First-principles data

Crystal & Space group & System & Method & Computed band gap [eV] \\
\hline
D022 Pt$_3$V & I4/mmm, tetragonal & +2.4% biaxial strain in the (001) plane, other dimensions held & DFT (r2SCAN) & 0.00 \\